DFT results

Formula	Symmetry	Theory	Density of states within about 0.4 eV of the Fermi level [states/eV per atom]
TaNb2MoS8	Pmm2, no. 25	TM	0.566
In2Sc3Ga2P7	I4mm, no. 107	rMS-RPBEl	0.323